First-principles data

Within r²SCAN+rVV10, Na3USe4 [Cmmm, No. 65] is found to have a magnetic moment of 0.00 μB per atom.

Within r2SCAN, La3CuGe3 [Imm2, No. 44] is found to have a magnetic moment of 0.00 μB per atom.

La3SbN [P63/mmc, No. 194] was studied in r²SCAN+rVV10, where its magnetic moment equals 0.11 μB per atom.

Within r2SCAN, Ti4NbPt5 [P4/mmm, No. 123] is found to have a magnetic moment of 0.00 μB per atom.

AcCrO3 [Pm-3m, No. 221] was studied in r²SCAN+U, where its magnetic moment equals 0.00 μB per atom.

Rb2EuCl5 [Pnma, No. 62] was studied in r²SCAN+rVV10, where its magnetic moment equals 0.75 μB per atom.

Within r2SCAN, TlMnSeF2 [P4/mmm, No. 123] is found to have a magnetic moment of 0.00 μB per atom.

ZnMnTe2 [P-4m2, No. 115] was studied in r²SCAN+rVV10, where its magnetic moment equals 0.00 μB per atom.

SrPuIrO6 [P-31c, No. 163] was studied in r2SCAN, where its magnetic moment equals 0.00 μB per atom.

Within r²SCAN+rVV10, C11H15CuN3O5 [P-1, No. 2] is found to have a magnetic moment of 0.03 μB per atom.

Within r2SCAN, Cr5Pt3 [Cmmm] is found to have a magnetic moment of 0.42 μB per atom.

Within r2SCAN, RhSb2O6 [P42/mnm, No. 136] is found to have a magnetic moment of 0.00 μB per atom.

Within r2SCAN, Ce4C4Br3 [P-1, No. 2] is found to have a magnetic moment of 0.00 μB per atom.

NbMnPd2 [P4/mmm] was studied in r2SCAN, where its magnetic moment equals 0.46 μB per atom.

Within r2SCAN, CoPtBe2 [Fm-3m, No. 225] is found to have a magnetic moment of 0.00 μB per atom.

RaZnAm2O5 [I4/mcm, No. 140] was studied in r2SCAN, where its magnetic moment equals 1.33 μB per atom.